DFT results

alpha-Al2O3 (R-3c), Cl on O's site next to a vacancy of Al, charge -1, spin 1/2, about C1 symmetry, nucleus: Al with 6 O at 1.76 to 2.08 Å, 1.95 Å from the atom with the most spin
functional: PBEsol on HSE06 geometries
²⁷Al quadrupolar coupling constant: -4.63 MHz
site spin magnetisation (Voronoi-cell integration): -0.003 electrons